Simulation summary

Compound & System & Functional & Remark & Result \\
\hline
polar orthorhombic (Pca21) Hf0.5Zr0.5O2 with Tm on 12.5% of the cation sites and compensating vacancies on 3.12% of the O sites & stress-free, one quasi-random Hf14Zr14Tm4O62 cell, single domain, axis 1 the long one and 3 along the polarization as counted from fluorite & LDA & not checked against measurements & elastic constant C44 68 GPa; elastic constant C55 68 GPa; elastic constant C66 97 GPa \\
clean Si(100)-p(2×2) (buckled dimers) + 13.5 F/nm² & one impact of a neutral 25 eV Kr atom, incident along the normal, on a line that passes 0.72 Å from F 1.0 Å above the top and 1.81 Å from Si 0.2 Å below the top, slab at 0 K, depths below the host's highest atom, negative above it & r2SCAN molecular dynamics & the total energy wasn't well conserved; one trajectory, not a mean & total kinetic energy of the slab atoms after 55.9 fs 11.11 eV; total kinetic energy of the slab atoms after 76.8 fs 12.13 eV; total kinetic energy of the slab atoms after 235.9 fs 6.75 eV; total kinetic energy of the slab atoms after 337 fs 7.68 eV; total kinetic energy of the slab atoms after 421 fs 6.74 eV; total kinetic energy of the slab atoms after 541 fs 4.41 eV \\
gaseous CClI3 & name: chlorotriiodomethane & binary-encounter-Bethe (BEB) theory on G0W0 levels//ωB97X-D3(BJ) & not checked against measurements & total ionization cross section at an incident electron energy of 70 eV 21.5 Å²; total ionization cross section at an incident electron energy of 100 eV 19.8 Å²; total ionization cross section at an incident electron energy of 200 eV 14.5 Å²; total ionization cross section at an incident electron energy of 500 eV 7.98 Å²; total ionization cross section at an incident electron energy of 1000 eV 4.71 Å² \\
Si0.5Ge0.5(100), with OH on each dimer's Si and H on its Ge, on alternate sides of the row & O atom (in O3Ru; bonded to Ru, and to Si of the surface) of reacted RuO4 (split into O2Ru (on Ge and Si), O (on Si) and O (on Ge and Si)), coverage 0.82 per nm² & HSE06 ΔSCF on r2SCAN+rVV10 geometries & its lab check passed, but had no case like this; one random arrangement of the alloy; other products may be lower; less sure, as electrons probably drifted into a level that the hole pulls down & O 1s core-level binding energy (CLBE, from the surface's pre-adsorption vacuum level, aligned to one measured peak) 534.86 eV \\
HCl adsorbed on Ni/Si-terminated NiSi(111) precovered with 2.6 H per nm² & 1.16 nm² cell & rev-vdW-DF2 & - & d(Cl–H) in the adsorbate 1.31 Å \\
one additional Cl atom incorporated in an amorphous Ir₄₅Ta₅₅ matrix & in one cell, at the highest saddle of the easiest endless path, with nearby atoms Ta 2.33, Ta 2.36, Ta 2.38, Ta 2.46, Ir 2.51 Å away, without zero-point energy & r2SCAN & not checked against measurements; the glass itself settled at a site, which makes this unsure; a most stable site has a host atom moved to another place, and a lower one may have been missed; an unconverged hop may be higher; for H in metallic glasses such barriers are mostly above the measured ones; a learned potential made the glass & diffusion activation energy ED 3.42 eV \\
a-In-Zn-O (cation ratio In:Zn = 5:1) & O atom (bonded to 3 In; 3.06 Å from the defect) at an O vacancy holding one H (charge +1; as H on metal; the missing O was bonded to 3 In and 1 Zn; nearest metals In at 2.1 Å, In at 2.2 Å, In at 2.6 Å, Zn at 3.3 Å and In at 3.4 Å) & r2SCAN & not checked against measurements; a learned potential made the glass; without the cell's charged background, about 0.2 eV higher per unit of positive charge; with the core hole its sign may differ & ΔEB(O 1s, initial state) with respect to the pristine-film O average 0.38 eV; O 1s binding energy shift in the initial-state approximation, relative to the same atom without the defect 0.10 eV \\
zircon-type ZrSiO₄ & missing oxygen atom (v_O), net spin 1 μB at charge -1 and 0 μB at charge -2, in a metastable form at charge -1 & HSE06 + one-dimensional multiphonon theory & the spin is unsure; a lower electronic state was found; the repulsion is overstated; such values missed their lab check badly, and real capture can be far faster & direct multiphonon electron capture cross-section at room temperature, charge state -1 1.9e-19 cm²; direct multiphonon electron capture cross-section at 150 K, charge state -1 8.4e-21 cm²; direct multiphonon electron capture cross-section at 450 K, charge state -1 8e-19 cm²; Cn (300 K, direct multiphonon capture, defect charge q = -1 before capture) 1e-12 cm³/s; Eσ for electron capture near 300 K, initial charge state q = -1 0.10 eV \\
MoOCl₄* → MoCl₄* + O* on Mo(110) precovered with 14.3 Zn/nm² & 1.12 nm² cell & harmonic transition-state theory on rev-vdW-DF2 & this method missed its lab check on clean surfaces' barriers; only an estimate, as no saddle converged; may be too fast, as any rise to the separated fragments isn't counted & log10(kf/s⁻¹) at 200 °C -4.3; log10(kf/s⁻¹) at 300 °C -1.3; log10(kf/s⁻¹) at 400 °C 0.8; log10 of the reaction probability per incident gas molecule at 300 °C 0.0 \\
amorphous Zr2Al2O7 & one Ar atom, at one cell's bottleneck, in a ring of 6 Zr and 6 O atoms, centred 1.05 Å from the nearest atom of the undisturbed glass, closest contact Ar to O 2.49 Å & PBE0-D3(BJ) on r2SCAN+rVV10 geometries & not checked against measurements; a learned potential made the glass; bonds of the glass change; one of the path's saddles is unconfirmed, so the barrier may be too low; a lower path may be missing & permeation barrier (highest point on the lowest-barrier path through the glass, relative to the free gas) 6.70 eV; energy barrier for diffusion along the easiest path through the glass (highest point minus lowest-energy site) 4.82 eV \\
Mo located at the Σ5 (001) twist grain boundary of fcc Ir & one solute atom per 0.74 nm² & PBEsol & only its sign in r2SCAN was checked against measurements & free-surface minus interface segregation energy per solute atom (Rice-Wang, negative = embrittling), with the most stable site on either fracture surface -0.10 eV \\
vitreous Al₃O₃N & reaction Al-N + H2 → Al-H + H-N of one molecule with one Al-N bond, at one 1.92 Å bond picked for a low transition state, with the attacked Al bonded to 1 O and 3 N, and the leaving N to 4 Al at angles of 101°, 106° and 133° to the bond & r2SCAN on r2SCAN+rVV10 geometries & barely checked against measurements; a learned potential made the glass; other bonds change too; probably about 0.2 eV too low, to judge by coupled cluster on molecules; the search is unsure in glasses with a metal & energy of the transition state with respect to the separated reactants (free molecule and glass) 1.56 eV; ΔE‡ relative to the molecule's lowest minimum beside the bond 0.78 eV \\